{"formula": "the reaction N2H4* → NH2NH* + H* on Mo(110) precovered with 10.7 F per nm²", "case": "1.12 nm² cell", "xc": "rev-vdW-DF2", "remark": "not checked against measurements; the layer has a lower arrangement that the search missed", "ΔE of reaction with adsorbates at infinite separation [eV]": -0.66}
{"formula": "isolated neutral Si–Au atom pair", "case": "different orbitals for different spins, lowest state found", "xc": "scalar-relativistic r2SCAN", "⟨S²⟩ value at R = 2 Å": 0.76}